Simulation summary

| crystal | case | theory | remark | ¹⁷O quadrupolar coupling constant C_Q [MHz] |
|---|---|---|---|---|
| amorphous multicomponent oxide with In, Ga and Zn cations in a mole ratio of 3:2:1 | O atom (bonded to 1 In and 2 Ga; to 2 In and 2 Ga without the defect; 2.35 Å from the defect) at an O vacancy (charge +2; the missing O was bonded to 1 In, 1 Ga and 1 Zn; nearest metals Ga at 2.1 Å, Zn at 2.1 Å, In at 2.2 Å, Ga at 3.1 Å and Ga at 3.3 Å) | HSE06 on r2SCAN geometries | such values missed their lab check; a learned potential made the glass | 4.06 |